Computed values

## LaAuSb2 in P4/nmm
optB86b-vdW results
elastic constant C11: 114 GPa
elastic constant C12: 51.2 GPa
elastic constant C13: 55.8 GPa
elastic constant C33: 87.4 GPa
elastic constant C66: 44.2 GPa

## Rb (rubidium) in Im3̄m, #229
vdW-DF2 results
remark: from a calculation that gave no moduli
elastic constant C11: 3.3 GPa
elastic constant C12: 3.1 GPa
elastic constant C13: 3.1 GPa
elastic constant C33: 3.3 GPa
elastic constant C44: 1.9 GPa
elastic constant C66: 1.9 GPa
experiment: C11 = 2.96 GPa (bcc), C12 = 2.5 GPa (bcc, 298 K), C44 = 1.71 GPa (cubic, single crystal, 170 K)